{"formula": "orthorhombic SiO2 (010)", "sg": "Pna2_1", "case": "film thickness 14.1 Å", "xc": "PBE", "electron affinity [eV]": 3.66, "lab value": "SiO2 (amorphous): electron affinity = 0.9 eV (300 K, approximate)"}
{"formula": "ThCoSn", "sg": "P-62m", "case": "Al substituting for Sn, 1 in 9", "xc": "r²SCAN", "density of states within about 0.4 eV of the Fermi level [states/eV per atom]": 0.454}
{"formula": "ZrWTe8", "sg": "P422", "case": "(100) surface, 19.8 Å film", "xc": "PBE", "work function [eV]": 4.83}
{"formula": "tetragonal ordered ZnSi0.5Ge0.5P2", "sg": "I-4", "xc": "LDA", "volume [Å³ per atom]": 18.7}
{"formula": "trigonal ordered PbS0.5Se0.5 (11-20)", "sg": "P3m1", "case": "film thickness 8.4 Å", "xc": "optB88-vdW", "ionization potential [eV]": 4.58}
{"formula": "rhombohedral ordered In0.25Al0.75As0.25Sb0.75", "sg": "R3m", "case": "Hg-on-In substitution (Hg_In), site fraction 1/4", "xc": "r²SCAN", "remark": "doubtful: the moment doesn't fit the electron count, so bands are partly filled on this k-mesh", "net spin moment of the cell [μB]": 0.562, "largest spin moment on one atom [μB]": 0.071}
{"formula": "Ge5Si7", "sg": "P3m1", "case": "neutral Ge vacancy (site 1 of 5), 36-atom cell", "xc": "PBEsol", "remark": "doubtful: the moment doesn't fit the electron count, so bands are partly filled on this k-mesh", "net spin moment of the cell [μB]": 0.729, "largest spin moment on one atom [μB]": 0.101}
{"formula": "orthorhombic In6AlAs4Sb3", "sg": "Imm2", "xc": "PBE", "theoretical gap between filled and empty levels [eV]": 0.020}
{"formula": "ordered HfPtSe1.5S0.5Te2", "case": "nanosheet", "xc": "PBE", "remark": "doubtful: the cells may differ in a second way, such as a distortion that only some of them made, so their differences needn't come from the stated change", "energy of mixing from HfPtS2Te2 and HfPtSe2Te2 as such sheets [meV/atom]": -1.673}
{"formula": "Ni2B", "sg": "I4/mcm", "case": "neutral Ni vacancy, 24-atom cell, B-rich", "xc": "SevenNet-l3i5 (machine-learned potential)", "formation energy [eV]": 0.83}
{"formula": "Zr3CN2", "sg": "Immm", "xc": "PBE", "remark": "doubtful: it includes the strain energy of another functional's geometry", "formation energy [eV per atom]": -1.58}
{"formula": "tetragonal LaRu2P2", "sg": "I4/mmm", "xc": "PBE", "remark": "doubtful: it includes the strain energy of another functional's geometry", "formation energy [eV per atom]": -1.00}